{"compound": "N2 molecule at an interstitial site in amorphous InGaZnO with an In:Ga:Zn ratio of 4:1:1", "system": "q = 0, N2 molecule with no N–metal bonds", "method": "DFT (r2SCAN)", "remark": "a learned potential made the glass", "N-N bond length [Å]": 1.096, "highest harmonic wavenumber of the defect's atoms, with the host held [cm-1]": 2360, "mean Bader charge of that N [e]": -0.05}
{"compound": "a-GaZnO (Ga:Zn = 2:1)", "system": "Ga atom (bonded to 4 O; 3.06 Å from the defect) (the higher in coupling of 2 such) at interstitial H (charge +1; as a hydroxyl; nearest metals Zn at 2.3 Å, Ga at 2.4 Å, Zn at 2.6 Å, Zn at 2.8 Å and Ga at 3.1 Å)", "method": "HSE06 on r2SCAN geometries", "remark": "such values missed their lab check; a learned potential made the glass", "quadrupole coupling C_Q of ⁷¹Ga [MHz]": 14.1}
{"compound": "a-GaZnO (Ga:Zn = 1:1)", "system": "O atom (bonded to 2 Ga and 2 Zn; 2.54 Å from the defect) at interstitial H (charge -1; as H on metal; nearest metals Zn at 1.7 Å, Zn at 1.9 Å, Ga at 2.4 Å, Ga at 3.2 Å and Zn at 3.3 Å)", "method": "DFT (r2SCAN)", "remark": "not checked against measurements; a learned potential made the glass; usually not the lowest form at this charge; without the cell's charged background, about 0.2 eV higher per unit of positive charge; with the core hole its sign may differ", "initial-state O 1s binding-energy shift (relative to its element's mean in the defect-free film) [eV]": 0.03, "initial-state O 1s binding-energy shift (relative to the same atom without the defect) [eV]": -0.26}
{"compound": "diamond cubic Si", "space_group": "Fd-3m", "system": "Sb on Si's site next to Zn on Si's site, charge 0, spin 1/2, about Cs symmetry, nucleus: Zn with 3 Si at 2.32 to 2.40 Å and 1 Sb at 2.57 Å, part of the defect, 2.39 Å from the atom with the most spin", "method": "PBEsol on HSE06 geometries", "remark": "probably depends on the cell's size", "quadrupole coupling eQVzz/h of ⁶⁷Zn [MHz]": -22.7, "net spin on the atom (in its Voronoi cell) [electrons]": 0.083}
{"compound": "α-quartz SiO2", "system": "F–Ge defect pair (F_O–Ge_Si), charge 0, spin 1/2, about C1 symmetry, nucleus: O with 2 Si at 1.61 to 1.62 Å, 2.8 Å from the atom with the most spin", "method": "PBEsol on HSE06 geometries", "isotropic ¹⁷O hyperfine coupling a [MHz]": -58.9, "axial ¹⁷O hyperfine coupling b (A∥ = a + 2b) [MHz]": -8.67, "quadrupole coupling eQVzz/h of ¹⁷O [MHz]": -5.13, "net spin on the atom (in its Voronoi cell) [electrons]": 0.080}
{"compound": "amorphous oxide with a metal composition of In:Ga:Zn = 4:2:3", "system": "O atom (neighbours Zn at 2.05 Å (which has 4 O), In at 2.14 Å (5 O), In at 2.17 Å (6 O), In at 2.27 Å (5 O); 2.54 Å from the defect) at an O vacancy (charge 0; the missing O was bonded to 3 In and 1 Zn; nearest metals In at 1.7 Å, In at 2.1 Å, Zn at 2.4 Å, In at 2.7 Å and Zn at 3.1 Å)", "method": "LAK ΔSCF on r2SCAN geometries", "remark": "not checked against measurements; a learned potential made the glass; it may ionize in a larger cell", "core-level O 1s binding-energy shift (relative to its element's mean in the defect-free film) [eV]": -0.42}
{"compound": "missing nitrogen atom near the interface of Al0.25Ga0.75N coherently grown on GaN(0001)", "system": "1.6 Å inside GaN from its Ga-polar (0001) interface with Al0.25Ga0.75N (interface 1), bonded to 4 Ga", "method": "hybrid DFT (HSE06)", "remark": "one site in one model; this method missed its lab check", "vertical level above valence band of GaN (charge 0 to -1) [eV]": 3.83, "relaxation energy after the vertical transition (charge 0 to -1) [eV]": 0.68, "vertical level above valence band of GaN (charge -1 to 0) [eV]": 2.38, "relaxation energy after the vertical transition (charge -1 to 0) [eV]": 0.77, "mass-weighted displacement ΔQ between the charge states (0/-1) [amu^½ Å]": 3.0}
{"compound": "gas-phase dissociative electron attachment e⁻ + Sn(iPr) → Sn⁻ + iPr", "method": "CCSD(T)//ωB97X-D3(BJ)", "remark": "not checked against measurements", "thermochemical threshold energy at 0 K [eV]": 0.65}
{"compound": "c-In2O3", "system": "Zn at the In position (Zn_In), In position of site symmetry C2, defect charge -1, defect density 1E20/cm³, electron-phonon scattering not included", "method": "r2SCAN + T-matrix and Boltzmann transport", "remark": "this method missed its lab check on dopants that give free carriers; the defect's scattering is probably a little low", "lattice thermal conductivity at 200 K [W/(m K)]": 21.7, "lattice thermal conductivity at 400 K [W/(m K)]": 9.37, "lattice thermal conductivity at 600 K [W/(m K)]": 6.22}
{"compound": "GaN(0001), with OH on three in four of the top Ga atoms and H2O on the rest", "system": "butanethiol adsorbed, 1.05 nm² cell", "method": "r2SCAN+rVV10", "remark": "not checked against measurements; the polar slab has an unscreened field; the slab has a lower form", "molecular adsorption energy (negative if bound) [eV]": -0.66}
{"compound": "pristine Ru(0001)", "system": "reaction Hf(NMe2)4 → C8H23HfN4* + H* (by C-H scission; Hf(NMe2)4 = tetrakis(dimethylamido)hafnium) at a full inhibitor layer of butylamine (bound by BuNH2 → C4H10N* + ½ H2; 2.5 per nm²), less one molecule per cell,, 1.57 nm² slab cell, gas phase at 10 Pa", "method": "transition-state theory on optB88-vdW//r2SCAN+rVV10", "remark": "not checked against measurements; with estimated vibrations", "Arrhenius activation energy of the reaction from the adsorbed state (250 °C) [eV]": 0.43, "log10 of the rate constant of the reaction from the adsorbed state in s⁻¹ (250 °C)": 8.9, "log10 of the reverse rate constant in s⁻¹ (250 °C)": 4.2, "log10 of the reaction probability per collision (250 °C)": 0.0}
{"compound": "amorphous Al2O3 surface with an OH density of 7.2 nm⁻²", "system": "reaction triazole* → triazole at a full inhibitor layer of 1,2,4-triazole (bound by triazole + OH* → C2H2N3* + H2O; 2.7 per nm²), 1.11 nm² supercell", "method": "transition-state theory on optB88-vdW//r2SCAN+rVV10", "remark": "r2SCAN+rVV10 missed its lab check on layers' densities and losses; one patch of a glass that a learned potential made; the saddle may be that of another motion; the slab has a lower form", "log10 of the net rate per site in s⁻¹, ignoring competing reactions (150 °C)": -4.3, "log10 of the net rate per site in s⁻¹, ignoring competing reactions (250 °C)": 0.0, "log10 of the net rate per site in s⁻¹, ignoring competing reactions (350 °C)": 2.8, "log10 of the net rate per site in s⁻¹, ignoring competing reactions (450 °C)": 4.9}